## TiSn3O5 (space group I4/mmm)
r2SCAN+rVV10 results
net magnetic moment μ: 0.00 μB per atom

## Ga2TiS5 (space group Pm)
r2SCAN+rVV10 results
net magnetic moment μ: 0.00 μB per atom

## Sc2NiPt2Si2 (space group Pbam)
r2SCAN results
net magnetic moment μ: 0.00 μB per atom

## ScMnInBi3 (space group P2)
r2SCAN+rVV10 results
net magnetic moment μ: 0.63 μB per atom